| crystal | system | method | remark | bond dissociation energy (BDE) at 0 K [eV] |
|---|---|---|---|---|
| the gas-phase dissociation CClI3 → CI3 + Cl | - | ωB97M-V//ωB97X-D3(BJ) | not checked against measurements | 2.85 |
| vapor-phase elimination of atomic I from GaBr₂I to give GaBr₂ | - | PBE0-D3(BJ)//ωB97X-D3(BJ) | not checked against measurements | 2.83 |
| the gas-phase dissociation WO(OMe) → W(OMe) + O | - | PBE0-D3(BJ)//ωB97X-D3(BJ) | not checked against measurements; a ground state's spin is unsure | 7.76 |
| gas-phase dissociation n-C4H10 → nPr + CH3 | parent molecule: butane | CCSD(T)//ωB97X-D3(BJ) | not checked against measurements | 3.75 |
| the gas-phase dissociation AlCl2(NC4H8) → AlCl(NC4H8) + Cl | ligand: pyrrolidino | PBE0-D3(BJ)//ωB97X-D3(BJ) | not checked against measurements | 4.97 |
| gas-phase dissociation RhCp(CO)(SMe2) → Rh(CO)(SMe2) + Cp | - | PBE0-D3(BJ)//ωB97X-D3(BJ) | not checked against measurements | 3.32 |
| the gas-phase dissociation ZrCpBr3 → ZrCpBr2 + Br | - | ωB97M-V//ωB97X-D3(BJ) | not checked against measurements | 3.92 |
| vapor-phase elimination of atomic F from OsOF to give OsO | - | r2SCAN-D4//ωB97X-D3(BJ) | not checked against measurements; a ground state's spin is unsure; lacks the spin-orbit correction | 5.41 |
| gas-phase dissociation BMe(NMe3) → BMe + NMe3 | - | PBE0-D3(BJ)//ωB97X-D3(BJ) | not checked against measurements | 0.63 |
| gas-phase InH₃(PH₃) fragmentation yielding InH₃ and PH₃ | - | PBE0-D3(BJ)//ωB97X-D3(BJ) | not checked against measurements | 0.44 |
| gas-phase dissociation TeH(NMe2) → Te(NMe2) + H | - | r2SCAN-D4//ωB97X-D3(BJ) | not checked against measurements | 2.41 |
| vapor-phase elimination of atomic Cl from SOCl to give SO | - | r2SCAN-D4//ωB97X-D3(BJ) | not checked against measurements | 2.46 |
| gas-phase dissociation AlCpMe2 → AlMe2 + Cp | - | CCSD(T)//ωB97X-D3(BJ) | not checked against measurements | 3.43 |
| gas-phase dissociation AsH2(NEt2) → AsH(NEt2) + H | - | r2SCAN-D4//ωB97X-D3(BJ) | not checked against measurements | 2.69 |
| vapor-phase elimination of atomic Cl from RuFCl₃ to give RuFCl₂ | - | PBE0-D3(BJ)//ωB97X-D3(BJ) | not checked against measurements; a ground state's spin is unsure | 2.30 |
| the gas-phase dissociation IrCp(CO)(SMe2) → IrCp(CO) + Me2S | - | r2SCAN-D4//ωB97X-D3(BJ) | not checked against measurements; a ground state's spin is unsure | 2.15 |